Simulation summary

crystal & system & theory & remark & result \\
\hline
metathesis reaction NbF$_{5}$ + GeH$_{4}$ → NbHF$_{4}$ + GeH$_{3}$F in the gas phase & - & transition-state theory with Eckart tunneling on ωB97M-V//ωB97X-D3(BJ) & not checked against measurements & log10 per-collision reaction probability (HPL, 100 °C) -17.8; log10 per-collision reaction probability (HPL, 200 °C) -14.7; log10 per-collision reaction probability (HPL, 300 °C) -12.7; log10 per-collision reaction probability (HPL, 400 °C) -11.3 \\
gas-phase oxidative addition Rh(EtCp) + HF → RhH(EtCp)F & - & transition-state theory with Eckart tunneling on ωB97M-V//ωB97X-D3(BJ) & this method missed its lab check on rates; needs a change of spin, so may be far slower; another path, which needs no crossing of spins, may set the rate; may be far slower at low pressure & base-10 logarithm of the high-pressure-limit probability of reaction per collision on the singlet potential energy surface at 100 °C -7.5; base-10 logarithm of the high-pressure-limit probability of reaction per collision on the singlet potential energy surface at 200 °C -7.0; base-10 logarithm of the high-pressure-limit probability of reaction per collision on the singlet potential energy surface at 300 °C -6.5; base-10 logarithm of the high-pressure-limit probability of reaction per collision on the singlet potential energy surface at 400 °C -6.2 \\
metathesis reaction SiCl(CH$_{2}$CH$_{3}$)$_{2}$(CH$_{3}$) + Zn(C$_{2}$H$_{5}$)$_{2}$ → SiCl(CH$_{2}$CH$_{3}$)$_{3}$ + Zn(C$_{2}$H$_{5}$)(CH$_{3}$) in the gas phase & - & transition-state theory with Eckart tunneling on ωB97M-V//ωB97X-D3(BJ) & not checked against measurements; a lower saddle may exist & log10 per-collision reaction probability (HPL, 100 °C) -32.5; log10 per-collision reaction probability (HPL, 200 °C) -27.3; log10 per-collision reaction probability (HPL, 300 °C) -23.9; log10 per-collision reaction probability (HPL, 400 °C) -21.5 \\
the gas-phase abstraction Rh(EtCp)(CO)2 + O → Rh(cyclo[C(CHCH3)CHCHCHCH])(CO)2 + OH & - & transition-state theory with Eckart tunneling on ωB97M-V//ωB97X-D3(BJ) & not checked against measurements; overstated, as the saddle lies below the reactants & log10 per-collision reaction probability (HPL, 100 °C) 0.0; log10 per-collision reaction probability (HPL, 200 °C) -0.1; log10 per-collision reaction probability (HPL, 300 °C) -0.4; log10 per-collision reaction probability (HPL, 400 °C) -0.7 \\
gas-phase conversion of SiHCl$_{3}$ to SiHCl$_{2}$OCH$_{2}$CH$_{3}$ via protonolysis by CH$_{3}$CH$_{2}$OH with release of HCl & - & transition-state theory with Eckart tunneling on ωB97M-V//ωB97X-D3(BJ) & this method missed its lab check on rates; part of the path wasn't followed, so the barrier may be higher & log10 per-collision reaction probability (HPL, 100 °C) -11.8; log10 per-collision reaction probability (HPL, 200 °C) -10.6; log10 per-collision reaction probability (HPL, 300 °C) -9.7; log10 per-collision reaction probability (HPL, 400 °C) -9.1 \\
gas-phase protolysis MoO2(acac)2 + CH3OH → MoO2(CH3O)(acac) + Hacac & Hacac: acetylacetone (enol), acac: acetylacetonate & transition-state theory with Eckart tunneling on ωB97M-V//ωB97X-D3(BJ) & this method missed its lab check on rates; overstated, as the saddle lies below the reactants & log10 per-collision reaction probability (HPL, 100 °C) -4.0; log10 per-collision reaction probability (HPL, 200 °C) -4.4; log10 per-collision reaction probability (HPL, 300 °C) -4.6; log10 per-collision reaction probability (HPL, 400 °C) -4.7 \\
gas-phase protolysis TiCpCl3 + HBr → TiCpBrCl2 + HCl & - & transition-state theory with Eckart tunneling on ωB97M-V//ωB97X-D3(BJ) & this method missed its lab check on rates & log10 per-collision reaction probability (HPL, 100 °C) -13.6; log10 per-collision reaction probability (HPL, 200 °C) -11.8; log10 per-collision reaction probability (HPL, 300 °C) -10.6; log10 per-collision reaction probability (HPL, 400 °C) -9.7 \\
gas-phase conversion of GeCl(OH)$_{3}$ to Ge(OH)$_{4}$ via protonolysis by H$_{2}$O with release of HCl & - & transition-state theory with Eckart tunneling on ωB97M-V//ωB97X-D3(BJ) & this method missed its lab check on rates & log10 per-collision reaction probability (HPL, 100 °C) -12.0; log10 per-collision reaction probability (HPL, 200 °C) -10.7; log10 per-collision reaction probability (HPL, 300 °C) -9.8; log10 per-collision reaction probability (HPL, 400 °C) -9.2 \\
homogeneous gas reaction SiF$_{4}$ + SiHCl → SiHClFSiF$_{3}$ (bond insertion) & - & transition-state theory with Eckart tunneling on ωB97M-V//ωB97X-D3(BJ) & this method missed its lab check on rates; may be far slower at low pressure & log10 per-collision reaction probability (HPL, 100 °C) -9.6; log10 per-collision reaction probability (HPL, 200 °C) -8.5; log10 per-collision reaction probability (HPL, 300 °C) -7.7; log10 per-collision reaction probability (HPL, 400 °C) -7.2 \\
gas-phase conversion of Nb(NH$_{2}$)Cl$_{4}$ to Nb(NH$_{2}$)$_{2}$Cl$_{3}$ via protonolysis by NH$_{3}$ with release of HCl & - & transition-state theory with Eckart tunneling on ωB97M-V//ωB97X-D3(BJ) & this method missed its lab check on rates; a lower saddle may exist & log10 per-collision reaction probability (HPL, 100 °C) -11.1; log10 per-collision reaction probability (HPL, 200 °C) -9.6; log10 per-collision reaction probability (HPL, 300 °C) -8.7; log10 per-collision reaction probability (HPL, 400 °C) -7.9 \\
metathesis reaction SnCl$_{2}$ + SiH(CH$_{3}$)$_{3}$ → SnHCl + SiCl(CH$_{3}$)$_{3}$ in the gas phase & - & transition-state theory with Eckart tunneling on ωB97M-V//ωB97X-D3(BJ) & not checked against measurements & log10 per-collision reaction probability (HPL, 100 °C) -14.3; log10 per-collision reaction probability (HPL, 200 °C) -12.5; log10 per-collision reaction probability (HPL, 300 °C) -11.3; log10 per-collision reaction probability (HPL, 400 °C) -10.4 \\
the gas-phase protolysis BCl2NH2 + NH3 → BCl(NH2)2 + HCl & - & transition-state theory with Eckart tunneling on ωB97M-V//ωB97X-D3(BJ) & this method missed its lab check on rates & log10 per-collision reaction probability (HPL, 100 °C) -9.2; log10 per-collision reaction probability (HPL, 200 °C) -8.1; log10 per-collision reaction probability (HPL, 300 °C) -7.4; log10 per-collision reaction probability (HPL, 400 °C) -6.9 \\
gas-phase exchange reaction Zr(N(CH$_{3}$)$_{2}$)4 + SiH$_{2}$Cl$_{2}$ → Zr(N(CH$_{3}$)$_{2}$)3Cl + SiH$_{2}$ClN(CH$_{3}$)$_{2}$ & - & transition-state theory with Eckart tunneling on ωB97M-V//ωB97X-D3(BJ) & not checked against measurements; overstated, as the saddle lies below the reactants & log10 per-collision reaction probability (HPL, 100 °C) -2.1; log10 per-collision reaction probability (HPL, 200 °C) -3.2; log10 per-collision reaction probability (HPL, 300 °C) -3.8; log10 per-collision reaction probability (HPL, 400 °C) -4.3 \\
gas-phase abstraction reaction between Ru(CH2CHCHCH2)(PhEt) and Br yielding Ru(cyclo[C(CHCH$_{3}$)CHCHCHCHCH])(CH$_{2}$CHCHCH$_{2}$) plus HBr & PhEt: ethylbenzene & transition-state theory with Eckart tunneling on ωB97M-V//ωB97X-D3(BJ) & not checked against measurements; the pair may be trapped as a complex & log10 per-collision reaction probability (HPL, 100 °C) -2.8; log10 per-collision reaction probability (HPL, 200 °C) -2.8; log10 per-collision reaction probability (HPL, 300 °C) -2.8; log10 per-collision reaction probability (HPL, 400 °C) -2.7 \\
metathesis reaction Sn(C$_{2}$H$_{5}$)(CH$_{3}$)$_{3}$ + Zn(C$_{2}$H$_{5}$)$_{2}$ → Sn(C$_{2}$H$_{5}$)$_{2}$(CH$_{3}$)$_{2}$ + Zn(C$_{2}$H$_{5}$)(CH$_{3}$) in the gas phase & - & transition-state theory with Eckart tunneling on ωB97M-V//ωB97X-D3(BJ) & not checked against measurements & log10 per-collision reaction probability (HPL, 100 °C) -25.6; log10 per-collision reaction probability (HPL, 200 °C) -21.7; log10 per-collision reaction probability (HPL, 300 °C) -19.1; log10 per-collision reaction probability (HPL, 400 °C) -17.2 \\
gas-phase protolysis MoH2Cp2 + HBr → MoHCp2Br + H2 & - & transition-state theory with Eckart tunneling on ωB97M-V//ωB97X-D3(BJ) & this method missed its lab check on rates & log10 per-collision reaction probability (HPL, 100 °C) -15.3; log10 per-collision reaction probability (HPL, 200 °C) -12.8; log10 per-collision reaction probability (HPL, 300 °C) -11.1; log10 per-collision reaction probability (HPL, 400 °C) -10.0 \\
the gas-phase protolysis GaH2(CH3) + H2 → GaH3 + CH4 & - & transition-state theory with Eckart tunneling on ωB97M-V//ωB97X-D3(BJ) & this method missed its lab check on rates & log10 per-collision reaction probability (HPL, 100 °C) -21.6; log10 per-collision reaction probability (HPL, 200 °C) -18.0; log10 per-collision reaction probability (HPL, 300 °C) -15.5; log10 per-collision reaction probability (HPL, 400 °C) -13.8 \\
the gas-phase oxidative addition Rh(CH2CHCH2)(CO)2 + PH3 → RhH(CH2CHCH2)(PH2)(CO)2 & - & transition-state theory with Eckart tunneling on ωB97M-V//ωB97X-D3(BJ) & this method missed its lab check on rates; part of the path wasn't followed, so the barrier may be higher; may be far slower at low pressure & log10 per-collision reaction probability (HPL, 100 °C) -10.4; log10 per-collision reaction probability (HPL, 200 °C) -9.1; log10 per-collision reaction probability (HPL, 300 °C) -8.3; log10 per-collision reaction probability (HPL, 400 °C) -7.7 \\
metathesis reaction VCl$_{4}$ + Al(CH$_{3}$)$_{3}$ → V(CH$_{3}$)Cl$_{3}$ + Al(CH$_{3}$)$_{2}$Cl in the gas phase & - & transition-state theory with Eckart tunneling on ωB97M-V//ωB97X-D3(BJ) & not checked against measurements; part of the path wasn't followed, so the barrier may be higher; overstated, as the saddle lies below the reactants & log10 per-collision reaction probability (HPL, 100 °C) -3.3; log10 per-collision reaction probability (HPL, 200 °C) -3.7; log10 per-collision reaction probability (HPL, 300 °C) -3.9; log10 per-collision reaction probability (HPL, 400 °C) -4.0 \\
gas-phase protolysis TiHCpCl2 + H2 → TiH2CpCl + HCl & - & transition-state theory with Eckart tunneling on ωB97M-V//ωB97X-D3(BJ) & this method missed its lab check on rates & log10 per-collision reaction probability (HPL, 100 °C) -25.7; log10 per-collision reaction probability (HPL, 200 °C) -20.9; log10 per-collision reaction probability (HPL, 300 °C) -17.7; log10 per-collision reaction probability (HPL, 400 °C) -15.5 \\
reaction of Ru(cymene)(chd) with CH$_{3}$ in the gas phase to form Ru(cyclo[C(CH(CH$_{2}$)(CH$_{3}$))CHCHC(CH$_{3}$)CHCH])(chd) + CH$_{4}$ & chd: 1,3-cyclohexadiene, cymene: p-cymene & transition-state theory with Eckart tunneling on ωB97M-V//ωB97X-D3(BJ) & not checked against measurements & log10 per-collision reaction probability (HPL, 100 °C) -10.7; log10 per-collision reaction probability (HPL, 200 °C) -9.5; log10 per-collision reaction probability (HPL, 300 °C) -8.7; log10 per-collision reaction probability (HPL, 400 °C) -8.0 \\
CoCl$_{2}$ + CH$_{4}$ → CoH(CH$_{3}$)Cl$_{2}$ (gas phase, oxidative addition) & - & transition-state theory with Eckart tunneling on ωB97M-V//ωB97X-D3(BJ) & this method missed its lab check on rates; needs a change of spin, so may be far slower; may be far slower at low pressure & log10 of the reaction probability per collision (100 °C, doublet path, high-pressure limit) -37.3; log10 of the reaction probability per collision (200 °C, doublet path, high-pressure limit) -30.1; log10 of the reaction probability per collision (300 °C, doublet path, high-pressure limit) -25.3; log10 of the reaction probability per collision (400 °C, doublet path, high-pressure limit) -21.9 \\
the gas-phase protolysis Ti(CH3CH(CH3)O)4 + N2H4 → Ti(CH3CH(CH3)O)3(NH2NH) + CH3CH(CH3)OH & - & transition-state theory with Eckart tunneling on ωB97M-V//ωB97X-D3(BJ) & this method missed its lab check on rates & log10 per-collision reaction probability (HPL, 100 °C) -11.3; log10 per-collision reaction probability (HPL, 200 °C) -10.2; log10 per-collision reaction probability (HPL, 300 °C) -9.5; log10 per-collision reaction probability (HPL, 400 °C) -8.9 \\
gas-phase reaction Hf(CH3O)(MeCp)2(CH3) + HOSiH2OSiH2OH → Hf(OSiH2OSiH2OH)(MeCp)2(CH3) + CH3OH & path: proton relay through the neighboring OH; second reactant: a molecular model of a pair of neighbouring silanols; surface modeled: silica & transition-state theory with Eckart tunneling on ωB97M-V//ωB97X-D3(BJ) & not checked against measurements; the direct proton transfer may be lower; overstated, as the saddle lies below the reactants & log10 per-collision reaction probability (HPL, 100 °C) -8.7; log10 per-collision reaction probability (HPL, 200 °C) -8.9; log10 per-collision reaction probability (HPL, 300 °C) -9.0; log10 per-collision reaction probability (HPL, 400 °C) -9.0 \\
gas-phase conversion of Nb(CH$_{3}$)$_{3}$Cl$_{2}$ to Nb(CH$_{3}$O)(CH$_{3}$)$_{3}$Cl via protonolysis by CH$_{3}$OH with release of HCl & - & transition-state theory with Eckart tunneling on ωB97M-V//ωB97X-D3(BJ) & this method missed its lab check on rates & log10 per-collision reaction probability (HPL, 100 °C) -8.0; log10 per-collision reaction probability (HPL, 200 °C) -7.3; log10 per-collision reaction probability (HPL, 300 °C) -6.9; log10 per-collision reaction probability (HPL, 400 °C) -6.5 \\
gas-phase conversion of SiH(CH$_{3}$)$_{3}$ to Si(CH$_{3}$)$_{3}$(SCH$_{3}$) via protonolysis by CH$_{3}$SH with release of H$_{2}$ & - & transition-state theory with Eckart tunneling on ωB97M-V//ωB97X-D3(BJ) & this method missed its lab check on rates & log10 per-collision reaction probability (HPL, 100 °C) -30.9; log10 per-collision reaction probability (HPL, 200 °C) -25.5; log10 per-collision reaction probability (HPL, 300 °C) -21.9; log10 per-collision reaction probability (HPL, 400 °C) -19.3 \\
gas-phase protolysis PtH(CH3)2Cp + H2 → PtH2(CH3)Cp + CH4 & - & transition-state theory with Eckart tunneling on ωB97M-V//ωB97X-D3(BJ) & this method missed its lab check on rates; part of the path wasn't followed, so the barrier may be higher & log10 per-collision reaction probability (HPL, 100 °C) -30.9; log10 per-collision reaction probability (HPL, 200 °C) -25.1; log10 per-collision reaction probability (HPL, 300 °C) -21.3; log10 per-collision reaction probability (HPL, 400 °C) -18.7 \\
homogeneous gas reaction HfF$_{4}$ + SiF$_{2}$ → Hf(SiF$_{3}$)F$_{3}$ (bond insertion) & - & transition-state theory with Eckart tunneling on ωB97M-V//ωB97X-D3(BJ) & this method missed its lab check on rates; a lower saddle may exist; part of the path wasn't followed, so the barrier may be higher; a far lower saddle may exist; overstated, as the saddle lies below the reactants; may be far slower at low pressure; another path may be far faster & log10 per-collision reaction probability (HPL, 100 °C) -3.4; log10 per-collision reaction probability (HPL, 200 °C) -3.5; log10 per-collision reaction probability (HPL, 300 °C) -3.6; log10 per-collision reaction probability (HPL, 400 °C) -3.7 \\
gas-phase reaction Mo(cyclo[CH2CHCHCHCHCHCH])(CO)2 + Si(CH3)(OSiH3)3 → Mo(cyclo[CH2CHCHCHCHCHCH])(Si(OSiH3)3)(CH3)(CO)2 & second reactant: a molecular model of a methyl; surface modeled: a low-k organosilicate & transition-state theory with Eckart tunneling on ωB97M-V//ωB97X-D3(BJ) & not checked against measurements & log10 per-collision reaction probability (HPL, 100 °C) -10.8; log10 per-collision reaction probability (HPL, 200 °C) -10.3; log10 per-collision reaction probability (HPL, 300 °C) -9.9; log10 per-collision reaction probability (HPL, 400 °C) -9.6 \\
the gas-phase oxidative addition Rh(EtCp)(CO) + HF → RhH(EtCp)F(CO) & - & transition-state theory with Eckart tunneling on ωB97M-V//ωB97X-D3(BJ) & this method missed its lab check on rates; may be far slower at low pressure & log10 per-collision reaction probability (HPL, 100 °C) -6.0; log10 per-collision reaction probability (HPL, 200 °C) -5.7; log10 per-collision reaction probability (HPL, 300 °C) -5.5; log10 per-collision reaction probability (HPL, 400 °C) -5.3 \\
reaction CpRh(C2H4)2(g) + CH$_{3}$CH$_{2}$OH(g) → Rh(CH$_{3}$CH$_{2}$O)(C$_{2}$H$_{4}$)$_{2}$(g) + C5H6(g) & - & transition-state theory with Eckart tunneling on ωB97M-V//ωB97X-D3(BJ) & this method missed its lab check on rates & log10 per-collision reaction probability (HPL, 100 °C) -24.8; log10 per-collision reaction probability (HPL, 200 °C) -21.0; log10 per-collision reaction probability (HPL, 300 °C) -18.4; log10 per-collision reaction probability (HPL, 400 °C) -16.6 \\
metathesis reaction InCl$_{3}$ + SiH(CH$_{3}$)$_{3}$ → InHCl$_{2}$ + SiCl(CH$_{3}$)$_{3}$ in the gas phase & - & transition-state theory with Eckart tunneling on ωB97M-V//ωB97X-D3(BJ) & not checked against measurements & log10 per-collision reaction probability (HPL, 100 °C) -11.9; log10 per-collision reaction probability (HPL, 200 °C) -10.5; log10 per-collision reaction probability (HPL, 300 °C) -9.5; log10 per-collision reaction probability (HPL, 400 °C) -8.9 \\